Computed values

| Formula | Case | Theory | Remark | ε(+2/+1) − E_VBM, a-In2O3 [eV] |
|---|---|---|---|---|
| complex of an O vacancy and 2 substitutional La (replacing 2 neighboring Hf) close to the amorphous HfO2/amorphous In2O3 interface | 1.0 angstroms inside the HfO2 (amorphous) from interface 1 | r2SCAN | one site in one model; a metastable level in HSE06; involves a charge at which the stack's own anions bond to each other; the same calculation in HSE06 missed its lab check | 0.84 |